[PET-MAD-S 1.6 (machine-learned potential)] orthorhombic GaAl4PSb4 in Imm2: volume per atom = 27.4 Å^3/atom
[PBEsol] L12 PuPd3 in Pm-3m: DOS within ~0.2 eV of EF = 6.132 states/eV per atom, Fermi velocity averaged over the Fermi surface = 0.789 10⁵ m/s
[r²SCAN] InCdTiCl6 in P312: magnetic moment = 0.11 μB per atom
[PET-MAD-S 1.6 (machine-learned potential)] monoclinic AgCuAlGaSe4 in Pm: incompressibility = 61 GPa
[r²SCAN] 211 MAX phase Nb2AlC, Fe_Al center, 12.5% Fe (remark: doubtful): cell spin magnetic moment = 3.466 μ_B
[HSE03] TiMoSe4 in C2/m, sheet, 1 layer: DOS within ~0.2 eV of EF = 0.344 states/eV per atom
[BLYP] tetragonal Ag2Cu5 in I4/mmm (remark: doubtful: it includes the strain energy of another functional's geometry): heat of formation = 0.09 eV atom⁻¹
[vdW-DF2] trigonal Cs2SnCl6 in P-3m1, neutral Cs_i center, 27-atom cell, from the pure elements (remark: doubtful: it includes the strain energy of another functional's geometry): ΔEf = -1.52 eV
[v2-sregTM] (110)-oriented monoclinic Ta9Nb2 surface in C2/m, 8.9 Å film: work function Φ = 4.21 eV
[r²SCAN] tetragonal Ba2CoZnN in P4/mmm, Ga_Co center, 1 in 6: DOS within ~0.4 eV of EF = 0.604 states/eV per atom
[optB88-vdW] orthorhombic V5Ge in Cmmm: theoretical band gap = 0.00 eV
[rev-vdW-DF2] rhombohedral Mg3VRh4 in R-3m (remark: doubtful: it includes the strain energy of another functional's geometry): heat of formation = -0.26 eV atom⁻¹
[r²SCAN] hexagonal CrRh5 in P-62m: DOS within ~0.2 eV of EF = 1.130 states/eV per atom
[PBEsol] rhombohedral Pt3Cu4 in R3: incompressibility = 214 GPa
[r2SCAN+rVV10] (11-20)-oriented rhombohedral MnNiF6 surface in R-3, 12.4 Å film: magnetic moment = 0.62 μB per atom
[r²SCAN] (100)-oriented monoclinic MnFe2Ni3 surface in C2/m, 11.1 Å film: magnetic moment = 2.02 μB per atom
[HSE06] triclinic Sr8In2P in P-1, neutral V_Sr center (7-fold site), 33-atom cell: DOS within ~0.4 eV of EF = 0.698 states/eV per atom
[r²SCAN] tetragonal Ca2CoPt3Si4 in P-4m2, neutral Co_Si center (site 2 of 3), 30-atom cell: average outward displacement of the defect's nearest neighbors = 0.083 angstrom, maximum atomic displacement in the host lattice = 0.111 angstrom
[HSE06] monoclinic Y3Cu2Ga9 in C2/m, Cd_Ga center (6-fold site), 1 in 18 (remark: doubtful: it includes the strain energy of another functional's geometry): substitution energy = 0.38 eV
[LDA] monoclinic ZrSi in C2/c: theoretical band gap = 0.00 eV [expt.: ZrSi (B27, Pnma): band gap 0 eV (metallic, no gap)]
[r²SCAN] Ti8O15 in P-1, F substituting for O (site 14 of 15), 1 in 30: substitution energy = -0.04 eV
[PBEsol] trigonal KLiHgF6 in P312: lowest zone-center optical phonon frequency (negative if imaginary) = -94.51 cm-1
[HSE06] orthorhombic TaNb3Pt12 in Fmm2: DOS within ~0.4 eV of EF = 0.413 states/eV per atom
[HSE06] orthorhombic Sr2BN2F in Pnma, Al_B center, 25% Al: theoretical largest eigenvalue gap in the neighborhood of the Fermi level = 2.643 eV, theoretical energy of the lowest unoccupied state relative to the highest occupied state = 2.643 eV